At the HSE level, the •Si≡O3 defect near the SiO<sub>2</sub>/Si(110) interface (4.3 Å into the amorphous SiO2 from interface 2, total charge 0, reaction: Si• + HF → Si-F + H) (remark: one path at one site in one model; the released atom ends up bonded, not free; may include a change elsewhere in the stack; not checked against measurements) shows a transition-state energy relative to the isolated neutral dangling bond and gas-phase HF of 0.60 eV and a reaction energy referenced to isolated reactants, with the products fully separated of -0.96 eV.